Simulation summary

At the DFT (r2SCAN) level, KSbF₆ (No. 148) shows a formation energy per atom of -2.78 eV/atom.
At the DFT (r2SCAN) level, Pd4PtSnP (Pmma) shows a net magnetic moment μ of 0.00 μB per atom.
According to DFT (r2SCAN), the (101̄2) PdLaGe surface (No. 194) has an E_surf of 1.00 J/m^2.
According to hybrid DFT (HSE06), CeLa₂O₅ (No. 166) has an electronic band gap at the HSE06 level of 3.57 eV.